Simulation summary

LAK on r2SCAN geometries run on amorphous multicomponent oxide with In, Ga and Zn cations in a mole ratio of 2:1:1, In atom (bonded to 5 O; 3.17 Å from the defect) at interstitial H (charge +1; as a hydroxyl; nearest metals Ga at 2.3 Å, Zn at 2.5 Å, In at 2.7 Å, Ga at 2.7 Å and Zn at 2.8 Å) (remark: such values missed their lab check, which had only other elements; a learned potential made the glass) finished: ¹¹⁵In quadrupolar coupling constant C_Q = 153 MHz